Computed values

Compound; Symmetry; System; Method; Remark; Result
(101)-oriented alpha-cristobalite SiO₂ with a silanol number of 4.9 OH/nm2 (all single silanols); -; "reaction O-Y(MeCp)2* + H2O → O-Y(MeCp)(OH)* + MeCpH (co-reactant's ligand exchange; following O-H* + Y(MeCp)3 → O-Y(MeCp)2* + MeCpH; the grafted Y is bonded to one O and one OH of the surface), 1.63 nm² cell"; r2SCAN+rVV10; -; "length of the newly formed Y–O bond in the product 2.06 Å; length of the newly formed H–O bond in the product 1.00 Å"
monoclinic hafnium dioxide; P2₁/c; substitutional Ca on the Hf site, charge -1, spin 1/2, about C1 symmetry, nucleus: Ca with 7 O at 2.20 to 2.41 Å, part of the defect, 2.28 Å from the atom with the most spin; DD-PBE0 on HSE06 geometries; this charge is never the stable one; "⁴³Ca quadrupolar coupling constant CQ -1.72 MHz; atomic spin population (Voronoi partitioning) -0.002 electrons"
In-Ga-Zn oxide (amorphous, 2:3:1 metal atomic ratio); -; "O atom (bonded to 3 In and 1 Zn; 3.33 Å from the defect) at an O vacancy (charge 0; the missing O was bonded to 3 In; nearest metals In at 1.4 Å, In at 2.1 Å, In at 2.2 Å, Ga at 3.1 Å and Zn at 3.3 Å)"; LAK on r2SCAN geometries; "such values missed their lab check; a learned potential made the glass"; electric quadrupole coupling constant C_Q of the O-17 nucleus -2.30 MHz
gaseous WCl5(NEt2); -; name: pentachloro(diethylamido)tungsten; G0W0@ωB97X-D3(BJ)//ωB97X-D3(BJ); not checked against measurements; "electron binding energy of occupied level 1, numbered downward from the highest with degenerate levels taken together 9.9 eV; electron binding energy of occupied level 2, numbered downward from the highest with degenerate levels taken together 10.5 eV; electron binding energy of occupied level 3, numbered downward from the highest with degenerate levels taken together 11.1 eV; electron binding energy of occupied level 4, numbered downward from the highest with degenerate levels taken together 11.3 eV; electron binding energy of occupied level 5, numbered downward from the highest with degenerate levels taken together 12.2 eV; electron binding energy of occupied level 6, numbered downward from the highest with degenerate levels taken together 12.3 eV"
second intermediate state on the reaction path for Si–O bond rupture by H₃PO₄ in water-solvated Si(OH)₂F-OSiH₃ (cluster model for SiO₂); -; "6 further explicit waters, etchant at 1 mol/L, associative path; at this point: adduct"; ωB97M-V/SMD//B3LYP-D4; -; "Si-O Wiberg bond order (bond to the leaving group) 0.34; IAO-derived charge of the silicon center 1.93 e; charge of the departing O atom in the intrinsic atomic orbital basis -0.85 e"
rhombohedral lanthanum aluminum oxide; -; substitutional Mg on the Al site paired with substitutional F on the O site, in its lowest form at each charge; DD-r2SCAN; "rough, as the host's stress is far from linear; not checked against measurements"; "relaxation volume ΔV_rel of the +2 charge state, Fermi energy at the valence band edge 8.9 Å³; ΔV_rel (q = +2, EF = EC) 6.2 Å³"
otherwise H-covered Ge(110); -; reaction I* + H* → HI(g) (recombinative desorption) at two bonded surface atoms (Ge-I and Ge-H), 1.36 nm² cell; HSE06-D3(BJ)//r2SCAN+rVV10; not checked against measurements; "reaction energy with products at infinite separation 2.52 eV; reaction energy to the adsorbed products, before desorption 2.00 eV; desorption energy of the gaseous product 0.52 eV"
the reaction HfCp2(NH)* → HfCp(NH)* + (Cp)* on Hf/N-terminated HfN(100); -; -; harmonic transition-state theory on rev-vdW-DF2; "this method missed its lab check on barriers; an adsorbate's ring lies on the surface, and has nearly left its metal"; "log₁₀ of the forward rate constant kf (s⁻¹) at 200 °C 10.5; log₁₀ of the forward rate constant kf (s⁻¹) at 300 °C 11.0; log₁₀ of the forward rate constant kf (s⁻¹) at 400 °C 11.4"
reaction RhCp(CO)2* → RhCp(CO)* + CO* on Rh(211) precovered with 7.9 NH per nm²; -; 1.78 nm² cell; harmonic transition-state theory on r2SCAN+rVV10//rev-vdW-DF2; "the same calculation in rev-vdW-DF2 missed its lab check on clean surfaces' barriers; the barrier may be too high, as the path starts above the reactants' lowest state; the slab's lower magnetic state isn't used; may be too fast, as any rise to the separated fragments isn't counted"; common logarithm of the reaction probability per surface collision from the gas phase at 300 °C, layer blocking not included 0.0
CH2CCH(CH2)O adsorbed on Ir(100); -; -; rev-vdW-DF2; this method missed its lab check; formation energy referenced to gas-phase CH₄, H₂O and H₂ 3.16 eV
diamond cubic silicon; Fd3̄m; Mn in an interstitial position paired with a substitutional Au dopant, charge 0, spin 2, about Cs symmetry, nucleus: Si with 3 Si at 2.33 to 2.38 Å, 1 Au at 2.44 Å and 1 Mn at 2.77 Å, 2.77 Å from the atom with the most spin; r2SCAN on HSE06 geometries; sensitive to the k-mesh; atomic spin population (Voronoi partitioning) 0.073 electrons
pristine Mo(100) after an uptake of 10.1 F atoms nm⁻²; -; recoil ejection of F from the surface, kick along the outward normal to the F atom, which has 2 F-Mo bonds to the surface and is outermost, 0.79 nm² cell at 0 K; r2SCAN; this method missed its lab check on differences between elements' cohesive energies; ΔE for removal of neutral F to infinity (all atoms frozen) 5.46 eV
baddeleyite (zirconium oxide); -; substitutional Cl on the O site paired with substitutional C on the O site, charge 0, spin 1/2, on the O site with 4 Zr at a mean 2.21 Å and the O site with 3 Zr at a mean 2.09 Å, about C1 symmetry, nucleus: Zr with 6 O at 2.07 to 2.36 Å and 1 C at 2.21 Å, 2.21 Å from the atom with the most spin; DD-PBE0 on HSE06 geometries; "this charge is never the stable one; the isotropic part lacks core polarization"; Zr-91 spin-dipolar hyperfine constant A_dip (A∥ = A_iso + 2A_dip) -17.8 MHz
alpha-aluminium oxide; -; substitutional Tc on the Al site, charge 0, spin 1, about C1 symmetry, nucleus: Tc with 6 O at 2.00 to 2.06 Å, part of the defect and with the most spin; r2SCAN on HSE06 geometries; not checked against measurements; CQ(⁹⁹Tc) -55.9 MHz
non-crystalline Ga-Zn oxide of metal composition Ga:Zn = 2:1; -; O atom (bonded to 1 Ga and 2 Zn at 1.87 to 1.96 Å), defect-free, quenched sample 5; r2SCAN with semicore states; "such values missed their lab check; a learned potential made the glass; the sign means little, as η is near 1"; electric quadrupole coupling constant C_Q of the O-17 nucleus 4.10 MHz
C₂H₅ on PF₃-precovered Ru(0001) (2.9 PF₃/nm²); -; 1.02 nm² cell; rev-vdW-DF2; -; "d_min(C–Ru), adsorbate C to surface Ru 2.17 Å; d_min(H–Ru), adsorbate H to surface Ru 1.98 Å; r_max(C–H), adsorbate-internal bonds 1.16 Å; intra-adsorbate C–C bond length 1.54 Å"